Calculated properties

HSE06 run on interstitial H near the interface of amorphous HfO2 on amorphous InGa3Zn2O8, 3.4 Å into the amorphous HfO2 from interface 2, bonded to 1 O at charge +1, bonded to 2 Hf at charge -1 (remark: one site in one model; this method missed its lab check) finished: isotropic H-1 hyperfine coupling of the atom with the most spin (charge state 0) = 878.1 MHz
HSE06 run on H interstitial near the interface of pseudomorphic Al0.25Ga0.75N with GaN(0001), 2.7 Å into the GaN from interface 1, the Ga face, (0001), of GaN against Al0.25Ga0.75N, bonded to 1 Ga + 1 N at charge +1, bonded to 3 Ga at charge -1 (remark: one site in one model; this method missed its lab check) finished: isotropic H-1 hyperfine coupling of the atom with the most spin (charge state 0) = 1198.6 MHz
HSE06 run on defect complex V_O + 2 H near the heterointerface of an amorphous Al2O3 film on amorphous InGa3Zn2O8, at a depth of 0.4 Å in amorphous Al2O3 from interface 2 (remark: one site in one model; this method missed its lab check) finished: isotropic H-1 hyperfine coupling of the atom with the most spin (charge state +1) = 637.3 MHz
HSE06 run on interstitial H near the interface of amorphous SiO2 on amorphous InGaZnO4, 6.0 Å into the amorphous SiO2 from interface 2, bonded to 1 O at charge +1, bonded to 1 Si at charge -1 (remark: one site in one model; this method missed its lab check) finished: isotropic H-1 hyperfine coupling of the atom with the most spin (charge state 0) = 1465.4 MHz
HSE06 run on V_O with added H near the a-HfO2/a-InGaZn4O7 interface, at a depth of 1.8 Å in amorphous HfO2 from interface 1 (remark: one site in one model; this method missed its lab check) finished: isotropic H-1 hyperfine coupling of the atom with the most spin (charge state +2) = 1128.6 MHz
HSE06 run on interstitial hydrogen close to the interface of nitridated SiO2 on the polar faces of 4H-SiC, 4.9 Å into the 4H-SiC from interface 1, the Si face, (0001), of 4H-SiC against nitrided SiO2, bonded to 1 C + 1 Si at charge +1, bonded to 2 Si at charge -1 (remark: one site in one model; this method missed its lab check) finished: isotropic H-1 hyperfine coupling of the atom with the most spin (charge state 0) = 1055.8 MHz
HSE06 run on interstitial H near the interface of SiO2 on the polar faces of GaN, 5.0 Å into the GaN from interface 1, the Ga face, (0001), of GaN against SiO2, bonded to 1 N at charge +1, bonded to 3 Ga at charge -1 (remark: one site in one model; this method missed its lab check) finished: isotropic H-1 hyperfine coupling of the atom with the most spin (charge state 0) = 1182.0 MHz
HSE06 run on defect complex V_O + 2 H near the heterointerface of an amorphous Al2O3 film on amorphous InGaZnO4, at a depth of 0.7 Å in amorphous InGaZnO4 from interface 2 (remark: one site in one model; this method missed its lab check) finished: isotropic H-1 hyperfine coupling of the atom with the most spin (charge state +1) = 336.3 MHz